DFT results

We ran r²SCAN+rVV10 on orthorhombic I1 In3 Te3 (space group Pnma, No. 62) and found that its nearest neighbours (In–I) is 2.73 Å, its nearest neighbours (In–In) is 2.79 Å and its nearest neighbours (In–Te) is 2.81 Å.
We ran r²SCAN+rVV10 on monoclinic C<sub>8</sub>H<sub>14</sub>CuN<sub>4</sub>O<sub>8</sub> (space group P2<sub>1</sub>/c, No. 14) and found that its nearest neighbours (Cu–N) is 1.96 Å.